Calculated properties

Formula; Space group; Case; Theory; Remark; Result
Heusler VMn₂Al(110) slab; Fm3̄m; 6.1 Å thick film; r2SCAN; doubtful; "mean density of states in a window of roughly ±0.2 eV centred on E_F 0.536 states/eV per atom; spin polarization around the Fermi energy -17.87 %; maximum spin magnetic moment on a single atom 3.228 Bohr magnetons"
HfVGe; -; film, in (001) orientation,, approximately 7 Å thick, indexed in the ordered unit cell, with As on the outermost Ge sites; PBEsol; -; mean density of states in a window of roughly ±0.2 eV centred on E_F 0.601 states/eV per atom
WMoN₂(112̄0) slab; P3m1; 8.7 Å thick film; PBEsol; -; mean density of states in a window of roughly ±0.2 eV centred on E_F 0.558 states/eV per atom
NbRu₂Al; P4/mmm; -; PBE; -; "mean density of states in a window of roughly ±0.2 eV centred on E_F 0.312 states/eV per atom; mean magnitude of the group velocity on the Fermi surface 4.393 10⁵ m/s; Hill shear modulus 108.2 GPa; Hill Young's modulus E_H 279.1 GPa; C11 359.6 GPa; C12 151.0 GPa"
PtCoOSe; R3m; (11-20) surface, 7.9 Å film; PBE; -; mean density of states in a window of roughly ±0.2 eV centred on E_F 0.659 states/eV per atom
B27 titanium monosilicide(100) slab; -; 12.9 Å thick film; optB86b-vdW; -; mean density of states in a window of roughly ±0.2 eV centred on E_F 0.544 states/eV per atom
Nb₄N₅; I4/m; -; rev-vdW-DF2; -; mean density of states in a window of roughly ±0.2 eV centred on E_F 0.219 states/eV per atom
Ag₂CuSn(100) slab; Pmn2₁; 4.6 Å thick film; PBEsol; -; mean density of states in a window of roughly ±0.2 eV centred on E_F 0.489 states/eV per atom